compound; system; method; interatomic distance of the newly created Si-N bond in the reaction product [Å]; interatomic distance of the newly created Si-In bond in the reaction product [Å]
clean InN(10-10); "reaction Si2H6(g) → SiH3* + SiH3* (dissociative adsorption; SiH3 goes to the N atom and SiH3 to the In atom) at two bonded surface atoms (bare In and bare N), 1.61 nm² cell"; r2SCAN+rVV10; 1.72; 2.58